First-principles data

Task: estimate the MACE-MPA-0 (machine-learned potential) result for Cl₆FeIn₂Pb (R-3).
Answer: shear modulus (Hill average) 7.58 GPa, Young's modulus (Hill average) 20.70 GPa, elastic constant C11 36.10 GPa, elastic constant C12 24.80 GPa, elastic constant C13 19.40 GPa and elastic constant C33 33.25 GPa

Task: estimate the r2SCAN result for Ti2Fe2Rh2InAl (P-4m2).
Answer: elastic constant C44 122.4 GPa, Poisson's ratio (Hill average) 0.259, longitudinal speed of sound in a polycrystal 6.537 km/s, transverse speed of sound in a polycrystal 3.728 km/s and elastic Debye temperature 514.4 K